First-principles data

Q: What does optB88-vdW//rev-vdW-DF2 give for the reaction 3 Ir(C2H4)2Cp(g) + 10 SiH2I2(g) → Ir3Si5(s) + 3 CpH(g) + 5 SiI4(g) + 6 C2H4(g) + 17/2 H2(g) (remark: this method missed its lab check, putting depositions too far uphill)?
A: The reaction energy without zero-point or thermal corrections is -5.64 eV, the ΔG at 200 °C with each gas at 1 bar is -11.10 eV, the ΔG at 300 °C with each gas at 1 bar is -12.15 eV and the ΔG at 400 °C with each gas at 1 bar is -13.20 eV.

Task: estimate the RPBE//rev-vdW-DF2 result for cyclo[CH(CH(CH3)2)CH2CH2CH(CH3)CH2CH2] adsorbed on Ru(10-15) (remark: the same calculation in rev-vdW-DF2 missed its lab check).
Answer: E_ads (negative if bound) 0.48 eV and reaction energy of formation from gaseous CH4 and gaseous H2 8.53 eV

Q: What does RPBE//r²SCAN+rVV10 give for the reaction Al* + 3 F* + 2 pyridine(g) → Al vacancy + AlF3(py)2(g) (py = pyridine) at a top Al atom (originally bonded to 3 O and 3 F) on fluorinated α-Al2O3(0001), θ(F) = 15.3 nm⁻² (1.37 nm² cell) (remark: not checked against measurements)?
A: The ΔE_rxn per atom removed (overall reaction) is 0.51 eV.

Q: What does optB88-vdW//rev-vdW-DF2 give for CH2CHC adsorbed on the Si-terminated NiSi2(111) surface (remark: the same calculation in rev-vdW-DF2 missed its lab check)?
A: The reaction energy of formation from gaseous CH4 and gaseous H2 is 3.60 eV.

Task: estimate the PBEsol result for Y-doped wurtzite GaN with Y on 8.33% of cation sites ((0001) film at -3% biaxial strain, one quasi-random Ga44Y4N48 cell, single domain) (remark: not checked against measurements).
Answer: e33 0.55 C m⁻², e31 -0.71 C m⁻², e15 -0.50 C m⁻² and e31,f -0.89 C m⁻²

Task: estimate the r²SCAN+rVV10 result for a CuInP2S6-type monolayer of CuInP2S6 at the transition state of uniform reversal with its dipole like the polar form's (the polar form is taken with its dipole pointing up, in an applied vertical field D/ε0, positive upward, atoms held fixed) (remark: not checked against measurements).
Answer: energy relative to its polar form at -2 V/nm 231.53 meV per 10-atom cell, energy relative to its polar form at -1 V/nm 238.70 meV per 10-atom cell, energy relative to its polar form at -0.4 V/nm 243.06 meV per 10-atom cell, energy relative to its polar form at 0 V/nm 245.99 meV per 10-atom cell, energy relative to its polar form at 0.4 V/nm 248.95 meV per 10-atom cell and energy relative to its polar form at 1 V/nm 253.41 meV per 10-atom cell

Q: What does r²SCAN on r²SCAN+rVV10 geometries give for a C atom (in C5H5; bonded to H and 2 C, and to Ni of the surface; one of 4 alike) of reacted MgCp2 (split into C5H5Mg (on Ni) and C5H5 (on Ni and Si)) on NiSi(010) (clean surface, Pnma indexing, b = shortest axis) (coverage 0.89 per nm²) (remark: the thin slab distorts; the surface is metastable, as it has a lower form; other products may be lower)?
A: The ground-state q_Bader(C) is -0.07 e, the QTAIM charge of C in the presence of the core hole, including the hole's charge is -1.24 e, the extra electrons in the adsorbate's Bader volumes with the core hole relative to the ground state (overestimate of charge transfer) is 0.74 and the peak-to-peak variation of the initial-state carbon 1s shift among like atoms is 0.20 eV.

Task: estimate the ωB97M-V//ωB97X-D3(BJ) result for the gas-phase ligand exchange Ir(Me-amd)(CO)2 + BH3 → IrH(CO)2 + BH2N(C(CH3)(NCH3))(CH3) (Me-amd: N,N'-dimethylacetamidinate) (remark: not checked against measurements).
Answer: TS enthalpy at 298 K relative to separated reactants (singlet pathway, step 2 of 2) -153.8 kJ mol⁻¹

Q: What does PBEsol give for Ga-doped wurtzite Al0.83Sc0.17N with Ga on 8.33% of cation sites (stress-free, one quasi-random Al36Sc8Ga4N48 cell, uniform polarization reversal through the layered hexagonal structure) (remark: the same calculation in r2SCAN+rVV10 missed its lab check; real films switch at far lower fields)?
A: The intrinsic switching field from the maximum slope of the energy path, forward is 19.3 MV/cm and the intrinsic coercive field from max. dE/dP along the path, backward switching is 19.2 MV/cm.

Task: estimate the r2SCAN result for indium replacing zinc in B4 zinc oxide (charge +1, atom: Zn with 4 O at 1.95 to 2.02 Å, 3.3 Å from the defect).
Answer: Zn Bader charge q (ground state) 1.27 e and Bader charge difference Δq of Zn (defective minus pristine crystal) 0.00 e

Q: What does r²SCAN+rVV10 give for Sr-substituted polar orthorhombic HfO2 with Sr on 3.12% of cation sites and 1.56% of the O sites vacant to compensate it ((111) film at -2% biaxial strain, one quasi-random Hf31SrO63 cell, uniform polarization reversal with the polar and spacer layers swapping roles) (remark: not checked against measurements)?
A: The barrier height for polarization switching is 66.8 meV per formula unit, the energy of the switched state relative to the initial state, with the dopant sites unchanged is 34.7 meV per formula unit, the P_s = ΔP/2 along the c axis is 52.7 μC/cm2 and the spontaneous polarization in the film thickness direction is 31.4 μC/cm2.

Q: What does r²SCAN+rVV10 with HSE06 band edges give for phosphorus replacing gallium in zinc-blende gallium antimonide [F-43m] (remark: a charge may not be stable)?
A: The most positive thermodynamically stable charge state is 2 e.

Task: estimate the LDA result for La-substituted polar orthorhombic ZrO2 with La on 6.25% of cation sites and 1.56% of the O sites vacant to compensate it ((111) film at 0% biaxial strain, one quasi-random Zr30La2O63 cell, single domain, axis 1 the long one and 3 along the polarization as counted from fluorite) (remark: not checked against measurements).
Answer: e33 -1.77 C m⁻², e31 -1.07 C m⁻², e32 -1.69 C m⁻², e15 -0.17 C m⁻² and e24 0.75 C m⁻²

Task: estimate the scalar-relativistic r²SCAN result for the isolated neutral Ni–Cs diatomic system (lowest electronic state found, positive if the Cs end is positive).
Answer: permanent dipole moment (PDM) at R = 0.3 Å -1.06 D, permanent dipole moment (PDM) at R = 0.35 Å 0.80 D, permanent dipole moment (PDM) at R = 0.4 Å -0.75 D, permanent dipole moment (PDM) at R = 0.45 Å -0.14 D, permanent dipole moment (PDM) at R = 0.5 Å -0.34 D and permanent dipole moment (PDM) at R = 0.6 Å -1.36 D

Task: estimate the scalar-relativistic r²SCAN result for the isolated neutral Na–W diatomic system (lowest electronic state found).
Answer: E_HOMO at R = 2 Å -3.88 eV, E_HOMO at R = 2.2 Å -3.80 eV, E_HOMO at R = 2.4 Å -3.74 eV and E_HOMO at R = 2.6 Å -3.63 eV

Task: estimate the r²SCAN ΔSCF on r²SCAN+rVV10 geometries result for a surface F atom (bonded to Hf, and to Hf of the adsorbate; 0.3 Å below the adsorbate-free surface's top heavy atom) beside intact adsorbed Hf(NMe2)4 on fluorinated monoclinic HfO2(-111), with 18.3 F per nm² (coverage 0.76 per nm²) (remark: its lab check passed, but had no case like this; the surface is metastable, as it has a lower form; a bond of the surface opens).
Answer: F 1s XPS binding energy referred to the vacuum level of the surface before adsorption and calibrated to a single measured peak 692.42 eV